Calculated properties

PBE0 run on SnHfTi2S8 (C222, orthorhombic) (remark: doubtful: it includes the strain energy of another functional's geometry) finished: energy of mixing from TiSnS4 and TiHfS4 in the I-4m2 structure = 2.731 meV/atom